Ag2GeS3 [P21/c] was studied in r²SCAN+rVV10, where its magnetic moment equals 0.0 μB per atom. CaZrO3 [R3c] was studied in HSE06, where its magnetic moment equals 0.0 μB per atom. As₂S₁₅ [#15] was studied in r²SCAN+rVV10, where its magnetic moment equals 0.0 μB per atom. LiBe2BO4 [Pmn21] was studied in HSE06, where its magnetic moment equals 0.0 μB per atom.